First-principles data

[LDA (VWN)] ordered Mg0.5Hg0.5SnTe2 (space group P2/m): DOS near EF (about ±0.2 eV) = 0.301 states/eV per atom
[HSE06 hybrid DFT] Ni3IrCo5 (space group P31m) (remark: doubtful: the cell isn't fully relaxed): atomic volume = 12.2 Å3/atom